Simulation summary

compound; symmetry; case; functional; remark; result
zinc-blende SZn; F-43m, cubic; Pt interstitial; DFT-r2SCAN; "the spin is unsure; a lower state may be missing"; "unpaired electrons (charge +2) 0.0; unpaired electrons (charge +1) 1; unpaired electrons (charge 0) 0.0; local moment on the Pt atom (charge +1, in its PAW sphere) 0.38 μB"
non-crystalline Ga-Zn oxide of metal composition Ga:Zn = 1:1; -; O atom (bonded to 1 Ga and 2 Zn at 1.84 to 2.07 Å), quenched, defect-free, sample ID 7; DFT-r2SCAN; "such values missed their lab check; a learned potential made the glass"; "quadrupole coupling C_Q of ¹⁷O 4.17 MHz; field-gradient asymmetry η 0.77"
AlRu; Pm-3m, cubic; kink in a step parallel to the [1-11] direction on the (110) facet, unreconstructed (6 5 -2) vicinal slab, 8.6 Å between kinks, 8.0 Å terraces, kink with a surplus of 0.5 Al atoms relative to the crystal and its terraces, 8-fold coordinated Ru (neighbours within 3.09 Å); DFT-PBEsol; -; "outward displacement from the bulk site (normal to the vicinal surface) -0.17 Å; mean change in its bond lengths from the bulk -2.3 %; centre of its occupied d states (relative to the Fermi level) -1.79 eV"
fluorinated monoclinic HfO2(001), with 7.6 bridging F per nm²; -; "surface Hf atom (bonded to 4 O and 2 F, and to F of the adsorbate; 1.0 Å below the adsorbate-free surface's top heavy atom) beside intact adsorbed ClF3, coverage 0.95 per nm²"; r2SCAN on r2SCAN+rVV10 geometries; "one of several forms of this termination; the surface is metastable, as it has a lower form; at best metastable, as a reacted form is lower"; "Bader charge of Hf (ground state) 2.68 e; Bader charge of Hf (with the core hole, counting its charge) 2.86 e"
MgZnSe2; P-4m2; Zr on Zn's site, an ordered alloy; DD-RSH-CAM; -; emission width at 300 K (hole capture at charge +1) 0.36 eV
protolysis reaction NbBr5(g) + HN(CH3)2(g) → Nb(N(CH3)2)Br4(g) + HBr(g); -; -; PBE0-D3(BJ)//ωB97X-D3(BJ); the same calculation in ωB97M-V missed its lab check on transition metals' reaction enthalpies; reaction enthalpy at 298 K -4.3 kJ/mol
B3 AlAs; -; P interstitial, charge state -1; DFT-r2SCAN; -; "on-site force constant of P (softest direction) 7.1 eV/Å²; on-site force constant of P (intermediate direction) 7.6 eV/Å²; on-site force constant of P (stiffest direction) 19.1 eV/Å²"
pristine Ru(0001); -; one impact of a neutral 75 eV Ar atom, normally incident, aimed 0.77 Å from a top-layer Ru atom and 1.30 Å from one 2.0 Å deep, substrate temperature 0 K, depths relative to the highest substrate atom, negative above it; r2SCAN molecular dynamics; one trajectory, not a mean; "depth of the projectile (at 19.6 fs) -0.75 Å; depth of the projectile (at 25 fs) -0.50 Å; depth of the projectile (at 42.8 fs) -0.80 Å; depth of the projectile (at 59.3 fs) -1.85 Å; depth of the projectile (at 74.7 fs) -3.02 Å; depth of the projectile (at 89.9 fs) -4.18 Å"
non-crystalline Ga-Zn oxide of metal composition Ga:Zn = 5:1; -; Ga atom (bonded to 4 O at 1.82 to 1.90 Å) (the lower in coupling of 2 such), quenched, defect-free, sample ID 5; DFT-r2SCAN; "such values missed their lab check; a learned potential made the glass"; "quadrupole coupling C_Q of ⁷¹Ga -12.2 MHz; field-gradient asymmetry η 0.38"
Ir_2 on bare Si(100)-p(2×2) featuring buckled surface dimers, no passivation; -; best structure found, including reacted configurations; r2SCAN+rVV10; "this method missed its lab check; may include a change of the surface itself; an atom lies within the surface; it reacts with the surface, and a lower structure may well be missing"; "binding energy per atom against isolated adatoms (positive if bound) 0.05 eV; energy per atom relative to the bulk metal 0.12 eV"
gaseous MnOBr; -; name: bromooxomanganese; G0W0@ωB97X-D3(BJ)//ωB97X-D3(BJ); "not checked against measurements; spin-contaminated"; "binding energy of occupied level 13 (counted from the highest, with levels of like energy grouped) 14.7 eV; binding energy of occupied level 14 (counted from the highest, with levels of like energy grouped) 23.5 eV; binding energy of occupied level 15 (counted from the highest, with levels of like energy grouped) 27.9 eV; binding energy of occupied level 16 (counted from the highest, with levels of like energy grouped) 29.7 eV"
GaAl3P4; P-43m; Re on Al's site, an ordered alloy; DD-RSH-CAM; -; "zero phonon line (electron capture at charge +1) 1.53 eV; relaxation energy (electron capture at charge +1) 0.11 eV; emission peak if radiative (electron capture at charge +1) 1.41 eV; emission width at 300 K (electron capture at charge +1) 0.18 eV"
unmodified TiN (100) surface; -; ordered monolayer of the alkyne C12H5F17 (R-C≡CH → RCC* + ½ H2, R = 1H,1H,2H,2H-perfluorodecyl), grafting density 3.2 molecules/nm², 2 per simulation cell; rev-vdW-DF2; "this kind of calculation missed its lab check; such changes were mostly too negative"; change in work function on coating 2.24 eV
amorphous In-Ga oxide (In:Ga = 1:1); -; "O atom (bonded to 3 In and 1 Ga; to 2 In and 1 Ga without the defect; 3.05 Å from the defect) at an O vacancy with one H 3.4 Å away (charge -1; as H on metal; the missing O was bonded to 3 In and 1 Ga; the metals nearest to the vacant site are In at 1.5 Å, In at 2.0 Å, Ga at 2.2 Å, In at 3.3 Å and Ga at 3.6 Å)"; DFT-r2SCAN; "not checked against measurements; a learned potential made the glass; metals trap two of the electrons, and in HSE06 such forms are almost never as stable as charge +1; without the cell's charged background, about 0.2 eV higher per unit of positive charge; with the core hole its sign may differ"; "initial-state O 1s binding-energy shift (relative to its element's mean in the defect-free film) 0.35 eV; initial-state O 1s binding-energy shift (relative to the same atom without the defect) 0.38 eV"
hydrolytic cleavage of the Si-P linkage of Si(OH)3-PH2 in water (cluster model of P-doped Si); -; associative pathway in pure water, 3 extra explicit H2O; ωB97M-V/SMD//B3LYP-D4; this method missed its lab check; "Gibbs energy barrier at 25 °C (largest rise from the reactants or any minimum reached first) 86.9 kJ/mol; log10 of the Eyring rate per bond in s⁻¹ (25 °C, in pure water) -2.4"
cubic AsB; F-43m, cubic; Ca interstitial, minimum-energy geometry along the jump path; DFT-HSE06; not checked against measurements; isotropic principal value of the elastic dipole (positive if it expands the crystal) (charge +2, Fermi level at the valence band top) 26.0 eV
C-type O3Y2; -; O vacancy defect paired with an Al-for-Y substitution, charge +1, C1 symmetry, local vibrational mode: the only one, mainly a stretch of O-Al; PBEsol at r2SCAN's lattice; "its lab check passed, but had no case like this; may lie within the host's longitudinal optical band"; harmonic wavenumber 616 cm-1
HfO4Zr; Pc, monoclinic; W-for-Hf substitution paired with a Si-for-Hf substitution, polar orthorhombic phase, Hf and Zr in alternate (001) planes, charge +2, atom: Si with 4 O at 1.65 to 1.69 Å, part of the defect; r2SCAN ΔSCF; "such values missed their lab check; the frozen core may make Si's shifts 10 to 20% too large"; "core-level Si 2p binding-energy shift (relative to Si on Hf's site at charge 0) 0.03 eV; initial-state part of the Si 2p shift (relative to Si on Hf's site at charge 0) 0.12 eV; final-state (screening) part of the Si 2p shift (relative to Si on Hf's site at charge 0) -0.09 eV"
β-Ga2O3; C2/m, monoclinic; Li-for-Ga substitution, charge +1, spin 3/2, on the Ga site with 4 O at a mean 1.84 Å, about Cs symmetry, nucleus: Ga with 6 O at 1.93 to 2.06 Å, 2.03 Å from the atom with the most spin, mean of 2 alike; DFT-HSE06; the ground state is unsure; "quadrupole coupling eQVzz/h of ⁶⁹Ga 13.5 MHz; field-gradient asymmetry η 0.66; net spin on the atom (in its Voronoi cell) -0.007 electrons; net s spin on the atom (in its PAW sphere) -0.004 electrons; net p spin on the atom (in its PAW sphere) -0.007 electrons"
free-standing (111) slab of polar orthorhombic (Pca21) Hf0.5Zr0.5O2 with 6 cation layers; -; polar axis c, Hf and Zr in alternate planes, with 1 × (OH⁻ added on the positive face and H⁺ added on the negative face), doped with 2 Y for Hf and 1 O vacancy per 45 Å² cell, dopants in the outermost cation layer at the polarization's positive face; PBEsol on r2SCAN+rVV10 geometries; "the same calculation in r2SCAN+rVV10 missed its lab check; includes a lasting rearrangement of the host; the doped film is only metastable with the dopants in the middle"; segregation energy from the film's middle (negative if favorable) -1.092 eV per Y
H-terminated diamond(100)-(2×1), one H per dimer atom; -; etch step (*C)2(*CH)CH + H2O(g) → (*C)2CH(OH) + *CH2 (H2O breaking the C-C dimer bond), simulation box with 1.01 nm² in-plane area; transition-state theory on RPBE//r2SCAN+rVV10; "r2SCAN+rVV10 missed its lab check on barriers; the saddle may be that of another motion"; "log10 of the rate of crossing the barrier in s⁻¹ (from the gas at 1 Torr, per free site, 25 °C) -57.1; log10 of the rate of crossing the barrier in s⁻¹ (from the gas at 1 Torr, per free site, 250 °C) -30.8; log10 of the rate of crossing the barrier in s⁻¹ (from the gas at 1 Torr, per free site, 600 °C) -16.6"
non-crystalline In-Ga oxide of metal composition In:Ga = 1:5; -; "O atom (bonded to 3 Ga; 2.79 Å from the defect) at interstitial H (charge -1; as a hydroxyl; nearest metals Ga at 2.4 Å, Ga at 2.5 Å, In at 2.6 Å, Ga at 3.0 Å and Ga at 3.1 Å)"; HSE06 on r2SCAN geometries; "such values missed their lab check; a learned potential made the glass; metals trap two of the electrons, and in HSE06 such forms are almost never as stable as charge +1"; quadrupole coupling C_Q of ¹⁷O 6.26 MHz
amorphous InGaZnO_x (In/Ga/Zn molar ratio 2/1/3); -; "In atom (neighbours O at 2.07, 2.07, 2.12, 2.13 and 2.19 Å; nearest metal Zn at 2.92 Å; 2.51 Å from the defect) at interstitial H (charge +1; as a hydroxyl; nearest metals Ga at 2.5 Å, In at 2.5 Å, Ga at 2.8 Å, Zn at 2.9 Å and In at 2.9 Å)"; r2SCAN ΔSCF; "not checked against measurements; a learned potential made the glass; without the cell's charged background, about 0.2 eV higher per unit of positive charge"; core-level In 3d binding-energy shift (relative to its element's mean in the defect-free film) 0.11 eV
gaseous MgCp(SiMe3)⁺; -; doublet, cation of: (cyclopentadienyl)(trimethylsilyl)magnesium; ωB97X-D3(BJ); -; "Mg-C distance (center to ligand) 2.250 Å; Mg-Si distance 2.786 Å; Cp-Mg-Si angle 179 degrees"